Formula  Symmetry  Method  Remark  Maximum zone-center phonon frequency (no LO-TO splitting) [1/cm]
BaCaO2  P-6m2  MACE-MPA-0 (machine-learned potential)  without LO-TO splitting  429
B2 NiMn  Pm-3m  DFT (PBE)  without LO-TO splitting  242